Compound  Symmetry  System  Method  Substitution energy E_sub [eV]
barium indate  Ima2  cadmium-on-indium substitution (Cd_In) (6-fold site), 1 out of 8  PBEsol  2.46